DFT results

At the DFT-PBEsol level, Cu self-diffusion along the coincidence interface of Cu(111) with Ti(0001) (commensurate 4:3 supercell, rotated 30°, with Ti strained -0.6%/-0.6%) (remark: the same calculation in r2SCAN missed its lab check; an idealized interface; may depend on the cell's width) shows an energy barrier for migration of copper self-interstitials parallel to [-101] of 0.74 eV and an energy barrier for migration of copper self-interstitials parallel to [1-21] of 0.74 eV. At the DFT-r2SCAN level, Cu self-diffusion along the Σ17 (410)[001] symmetric tilt grain boundary in fcc Cu (remark: this method missed its lab check; may depend on the cell's width) shows an energy barrier for migration of copper self-interstitials parallel to [1-40] of 2.68 eV.